First-principles data

Q: What does r2SCAN give for SrLa2Ru (space group R-3m, No. 166)?
A: The shortest La–Ru bond length is 2.84 Å and the minimum Sr–Sr interatomic distance is 4.19 Å.

Task: estimate the r2SCAN result for La5PdGa2 (space group Pbam, No. 55).
Answer: shortest La–Pd bond length 2.91 Å and shortest La–Ga bond length 3.22 Å